According to r2SCAN, InP [P6_3mc] (B4 structure, fully relaxed (pure) shear in the (10-10)[-12-10] system) (remark: this method missed its lab check) has a theoretical shear strength at the first true-stress peak of 5.89 GPa and a τ_ideal/G of 0.173.
According to optB88-vdW//rev-vdW-DF2, CH2OH* on Rh(111) bearing 2.5 pre-adsorbed N,N′-dimethylacetamidinate (Me-amd) ligands per nm² (1.57 nm² cell, Me-amd: N,N'-dimethylacetamidinate) (remark: the same calculation in rev-vdW-DF2 missed its lab check on clean surfaces; the clean surface's cell may differ in width) has a ΔE_ads relative to the clean surface (positive = weaker adsorption) of -0.03 eV.
At the HSE06 level, Ru on Ti's site in tetragonal SrTiO3 [I4/mcm] (charge 0, spin 1, about C1 symmetry, nucleus: Sr with 12 O at 2.65 to 2.87 Å, 3.39 Å from the atom with the most spin) (remark: some of the distortion may be the host's own; the isotropic part lacks core polarization) shows an isotropic ⁸⁷Sr hyperfine coupling constant of -0.34 MHz and a ⁸⁷Sr anisotropic hyperfine coupling b (A∥ = a + 2b) of -0.11 MHz.
At the r2SCAN ΔSCF on r2SCAN+rVV10 geometries level, an O atom (in CH3O3S; bonded to S; accepting an H bond from O; one of 2 alike) of the adsorbed product of the step OH* + MeSO3H → O3SMe* + H2O on hydroxylated β-Ga2O3(010) (5.8 terminal OH/nm², 5.8 bridging OH/nm²) (adsorbate coverage of 0.73 per nm²) (remark: not checked against measurements; the product may have lower forms) shows an O 1s core-electron binding energy (CEBE) shift referenced to O attached to S in an isolated CH3SO3H molecule of -1.50 eV, an initial-state part of the O 1s shift (relative to O bonded to S in gaseous MeSO3H) of -0.22 eV and a final-state (screening) part of the O 1s shift (relative to O bonded to S in gaseous MeSO3H) of -1.28 eV.
According to HSE06 (relaxed in HSE06), molecular O2 trapped interstitially in an amorphous In/Ga/Zn oxide, In:Ga:Zn = 1:3:2 (void-adjacent site where it sits as triplet O2 in charge state 0, neither O bonded to a metal) (remark: a learned potential made the glass; not checked against measurements, and a related check on crystals missed; one site in one model) has an effective U of the defect of 0.39 eV.
At the level of a collision-limit estimate on ωB97M-V//PBE0-D3(BJ), the gas-phase reaction [GaMe2I]2 → 2 GaMe2I (remark: not checked against measurements) shows a log10 of an upper bound on the high-pressure rate constant in s⁻¹ at 400 °C of 12.0.
At the ωB97X-D3(BJ) level, the reactant complex of the gas-phase protolysis Ti(NH2)2Cl2 + NH3 → Ti(NH2)3Cl + HCl (singlet) shows a r(H–Cl) for the bond made in the reaction of 3.01 Å and a Mayer bond index of the H-Cl bond that the reaction creates of 0.00.
According to HISS, interstitial H next to interstitial O in bixbyite In2O3 [Ia-3] (net spin 0 μB at charge +1 and 1 μB at charge 0, in a metastable form at charge +1) (remark: a lower electronic state was found; one charge is never the lowest (negative U); one vibration describes it poorly; such values missed their lab check) has a Huang–Rhys factor S for relaxation in charge state +1 from the geometry of charge state 0 of 69, an energy of the effective phonon mode at charge +1, 1D configuration coordinate for the +1/0 transition of 47 meV and an energy of the effective phonon mode at charge 0, 1D configuration coordinate for the +1/0 transition of 36 meV.
According to r2SCAN with a full core hole, an O atom (neighbours Ga at 1.93 Å (which has 5 O), Zn at 1.96 Å (4 O), Zn at 2.07 Å (5 O), In at 2.30 Å (6 O)) in a-In–Ga–Zn–O with cation ratio In:Ga:Zn = 2:1:3 (quenched, defect-free, sample ID 5, 1 eV broadening applied, energy calibrant: measured ZnO peak) (remark: not checked against measurements; a learned potential made the glass) has an O K-edge XAS peak cross-section (1st of 4 peaks) of 0.98 Mb, an O K-edge absorption cross section at the 2nd of 4 peaks of 0.76 Mb, an O K-edge absorption cross section at the 3rd of 4 peaks of 0.72 Mb and a peak absorption cross section σ_peak at the oxygen K edge (4th peak out of 4) of 0.45 Mb.
According to HSE06-D3(BJ) on r2SCAN+rVV10 geometries, a PtSSe (S-Pt-Se from the bottom) on PtS2 bilayer midway between AbC AcB and AbC BaC stacking (stacking order: bottom → top, anions: uppercase, in-plane lattices: strained to match) (remark: not checked against measurements) has an electrostatic potential difference (vacuum above minus vacuum below) of 752.2 mV.
At the HSE06 on r2SCAN geometries level, an O atom (bonded to 2 In and 2 Zn at 1.95 to 2.24 Å) in amorphous In-Zn-O with In:Zn = 2:1 (sample 8, generated by quenching, no defect introduced) (remark: such values missed their lab check; a learned potential made the glass) shows a ¹⁷O quadrupole coupling C_Q (eQV_zz/h) of 1.93 MHz.
At the HSE06 on r2SCAN geometries level, an O atom (bonded to 1 Ga and 2 Zn; 3.74 Å from the defect) at interstitial H (charge +1; as a hydroxyl; nearest metals Zn at 2.4 Å, Zn at 2.4 Å, Zn at 2.6 Å, Ga at 2.8 Å and Zn at 2.8 Å) in amorphous In-Ga-Zn oxide (In:Ga:Zn = 1:3:6) (remark: such values missed their lab check; a learned potential made the glass; includes a lasting rearrangement of the glass; the sign means little, as η is near 1) shows a ¹⁷O quadrupole coupling C_Q (eQV_zz/h) of -3.95 MHz.
At the HSE06 at r2SCAN's lattice level, B on Al's site next to a vacancy of N in wurtzite AlN [P63mc] (charge +2, Cs symmetry, local vibrational mode: the highest of 2) shows a harmonic vibrational frequency of 988 cm⁻¹.
According to r2SCAN molecular dynamics, the recoil ejection of HfF from the surface of a-HfO2 with each replaced O exchanged for 2 F, 7.5 per nm², starting from the bare surface (HfF launched outward along the surface normal with 15.19 eV, all its atoms moving at one velocity, 1 Hf-O and 5 Hf-F surface bonds, Hf 2.21 Å below the highest atom, 1.19 nm² cell at 0 K, single run) (remark: may be off, as the trajectory didn't conserve energy well; a learned potential made the glass) has a polar ejection angle θ of HfF5 at the moment of escape of 9 degrees, an in-plane centre-of-mass kinetic energy of the HfF5 group as it comes free of 0.12 eV, a rotation-vibration kinetic energy of the HfF5 fragment as it breaks free of the surface of 0.67 eV, an instantaneous kinetic energy of the substrate atoms as the HfF5 breaks clear of 1.62 eV and a maximum displacement magnitude among slab atoms when the HfF5 has just cleared the surface of 1.25 Å.
At the HSE06 level, W(Hf)–O(i) in HfZrO4 [Pc] (polar orthorhombic phase, Hf and Zr in alternate (001) planes, charge +1, spin 1/2, about C1 symmetry, nucleus: O with 1 W at 2.04 Å, 2 Zr at 2.15 to 2.34 Å and 1 Hf at 2.49 Å, 2.57 Å from the atom with the most spin) (remark: this charge is never the stable one) shows a principal component of A(¹⁷O) with the smallest absolute value of 0.05 MHz, a principal component of A(¹⁷O) with the second-largest magnitude of -0.43 MHz, a largest-magnitude principal value of the ¹⁷O hyperfine tensor of -9.27 MHz and a core-polarisation term of the isotropic ¹⁷O HFCC of 1.98 MHz.
According to a mean-field microkinetic model on r2SCAN+rVV10//rev-vdW-DF2 (worse than guessing on published processes), H2O-based thermal ALD of ruthenium from [Ru(η⁵-2,4-Me2C5H5)2] on Ru(10-15) (doses: 10 Pa for 2 s then 100 Pa for 10 s, with 5 s purges, dmpd: 2,4-dimethylpentadienyl) (remark: this model missed its lab check; every site acts as a step edge in the model; the precursor already loosens a ligand as it lands; the model has no sink for the precursor's carbon, so any that stays limits growth) has a T_min of the ALD window (scan range 50–400 °C) of 225 °C.
At the LAK on r2SCAN geometries level, a Ga atom (bonded to 4 O; 3.23 Å from the defect) at an O vacancy with one H 3.6 Å away (charge -1; as H on metal; the missing O was bonded to 2 Ga and 1 Zn; the metals nearest to the vacant site are Ga at 1.5 Å, Ga at 1.6 Å, Zn at 2.1 Å, Ga at 3.2 Å and Ga at 3.2 Å) in amorphous Ga-Zn-O with Ga:Zn = 2:1 (remark: such values missed their lab check; a learned potential made the glass; metals trap two of the electrons; includes a lasting rearrangement of the glass) shows a ⁷¹Ga QCC (C_Q) of 16.7 MHz.
According to HSE06, a vacant As site close to the coherent, pseudomorphic In0.5Al0.5As/In0.5Ga0.5As(001) interface (8.1 Å deep in In0.5Al0.5As from interface 2, site coordinated by 2 Al and 2 In) (remark: one site in one model; the defect moves or rebonds away from this site) has a total spin magnetization in charge state -3 of 0.00 μ_B and a shortest Al-In distance across the vacancy in charge state -3 of 2.67 Å.
At the rev-vdW-DF2//r2SCAN+rVV10 level, the reaction CrCl2* + F* + HCl(g) → CrCl3* + HF(g) at a top Cr atom (originally bonded to 5 F) on CrF3(01-12) at its fivefold site (in-plane supercell area: 1.27 nm2) (remark: not checked against measurements; a state may be metastable; its electronic state is in doubt) shows a ligand uptake energy (negative = exothermic) of 0.53 eV.
At the RPBE on rescaled r2SCAN geometries level, interstitial H diffusion in Ti5Si3 [P6_3/mcm] (remark: not checked against measurements) shows a migration energy for three-dimensional diffusion excluding zero-point energy of 1.36 eV and an E_m for 3D diffusion (incl. r2SCAN ZPE) of 1.38 eV.
At the optB88-vdW on rev-vdW-DF2 geometries level, an ordered monolayer of the thiol C7H8S (R-SH → RS* + ½ H2, R = benzyl) on bare Cu(100) surface (remark: not checked against measurements; without the metal adatoms that real thiolates bind; a small difference, which magnifies errors) shows a ΔE_rxn per additional molecule for a coverage change from 3.94 to 4.51 nm⁻² (exothermic if negative) of -1.7 eV and a ΔE_rxn per additional molecule for a coverage change from 4.51 to 5.26 nm⁻² (exothermic if negative) of -1.1 eV.
At the PBE0-D3(BJ) on r2SCAN+rVV10 geometries level, one H2 molecule in WO3 in the amorphous state (min.-energy site, 1 cell, d(center–nearest atom) = 2.9 Å in pristine glass, min. contact d(H···O) = 2.67 Å) (remark: not checked against measurements; a learned potential made the glass; its cells are open ones, with large voids; a structure isn't fully relaxed) shows a dissolution energy (referenced to the free gas, negative if favorable) of -0.14 eV.
At the r2SCAN+rVV10 level, the reaction Si-O + CH3OH → Si-OCH3 + H-O of one molecule with one Si-O bond in Si42C10O64 model of amorphous silicon oxycarbide containing 9 at.% carbon and no hydrogen (before the molecule approaches to attack Si with 4 O neighbours, at one 1.67 Å bond chosen for a low-lying transition state, the departing O joined to 2 Si at 158° to the bond) (remark: the glass is a bond-switching model) shows a partial charge of the attacked silicon from Bader analysis of 3.26 e and a partial charge (Bader) on the leaving O of -1.63 e.
According to HISS, near-interfacial Ga_i defect in an a-HfO2/a-In3GaZn2O8 stack (2.6 Å into the amorphous In3GaZn2O8 from interface 2, bonded to 4 O at charge +3, Fermi level at the VBM of amorphous In3GaZn2O8, against α-Ga) (remark: one site in one model; includes a wider rearrangement of the stack; a hybrid's energy for a metal is a doubtful reference; not checked against measurements) has a formation energy of the +3 charge state of -9.32 eV.
According to binary-encounter-Bethe (BEB) theory on G0W0 levels//ωB97X-D3(BJ), gaseous TaClBr3 (name: tribromochlorotantalum) (remark: not checked against measurements) has an electron-impact ionization rate constant (Maxwellian EEDF, T_e = 2 eV) of 7.8e-16 m³/s, an electron-impact ionization rate constant (Maxwellian EEDF, T_e = 3 eV) of 5.8e-15 m³/s, an electron-impact ionization rate constant (Maxwellian EEDF, T_e = 5 eV) of 3.5e-14 m³/s and an electron-impact ionization rate constant (Maxwellian EEDF, T_e = 10 eV) of 1.7e-13 m³/s.
According to PBEsol on HSE06 geometries, N(O)–Ti(Zr) in monoclinic ZrO2 [P2_1/c] (charge +2, spin 1/2, on the O site with 3 Zr at a mean 2.09 Å, about C1 symmetry, nucleus: Ti with 6 O at 1.92 to 2.28 Å and 1 N at 2.02 Å, part of the defect, 2.02 Å from the atom with the most spin) (remark: transition-metal guests' couplings missed their lab check; the orbital term is left out, and may be large) has a ⁴⁷Ti anisotropic hyperfine coupling b (A∥ = a + 2b) of -0.44 MHz.
According to harmonic transition-state theory on RPBE//rev-vdW-DF2, the elementary step Al(C2H5)2(ads) + CuI(ads) → Al(C2H5)2I(ads) + Cu(ads) on θ-CuAl2(101) (Al/Cu termination) (remark: a bond is so stretched that an adsorbate may be little more than its pieces) has a log10 of the reverse reaction rate per site in s⁻¹ at unit coverages and 300 °C of 8.8.
At the ωB97X-D3(BJ) level, the gas-phase abstraction Ru(CH2CHCH2)2(cod) + H → Ru(cyclo[CH2CH2CHCHCH2CHCHCH])(CH2CHCH2)2 + H2 (cod: 1,5-cyclooctadiene) shows a Ru Hirshfeld charge (first product) of 0.39 e, a bond length d_H-H (new bond in product 2) of 0.76 Å and a Mayer BO (new H-H bond, product 2) of 1.00.
According to r2SCAN-D4//ωB97X-D3(BJ), the gas-phase protolysis TaBr5 + PH3 → Ta(PH2)Br4 + HBr (remark: the same calculation in ωB97M-V missed its lab check on activation energies) has an enthalpy of activation at 298 K (singlet pathway, from separated reactants) of 79.3 kJ/mol.
According to HSE06 at r2SCAN's lattice, N(O)–v(O) in rutile GeO2 [P4_2/mnm] (charge -1, C1 symmetry, local vibrational mode: the only one) (remark: its lab check passed, but had no case like this) has a harmonic vibrational frequency of 977 cm⁻¹.
At the harmonic transition-state theory on optB88-vdW//rev-vdW-DF2 level, the reaction (Cp)* → cyclo[CCHCHCHCH]* + H* on Si-terminated NiSi2(111) precovered with 5.2 CH3 per nm² (periodic surface cell of 1.15 square nanometres) (remark: the same calculation in rev-vdW-DF2 missed its lab check on clean surfaces' barriers) shows a 200 °C forward rate constant, log10(k/s⁻¹) of -1.1, a 300 °C forward rate constant, log10(k/s⁻¹) of 1.3, a 400 °C forward rate constant, log10(k/s⁻¹) of 2.9 and a log10 of the reverse reaction rate per site in s⁻¹ at unit coverages and 300 °C of 2.2.
At the r2SCAN+rVV10 level, one Pb adatom on free-standing monolayer h-BN with a tetravacancy (one N and its three neighbours removed) whose 6 rim atoms each hold one H (at the highest point of the minimum-energy path through the sheet) shows an out-of-plane distance from the centre plane of the sheet of 0.04 Å, a Bader effective charge of Pb, positive for electron loss of 0.05 e, a Hirshfeld-partitioned spin magnetization on Pb of 0.00 μ_B, a M_tot of 0.0 μ_B, a d_min(Pb–H) of 2.25 Å and a d_min(Pb–N) of 2.58 Å.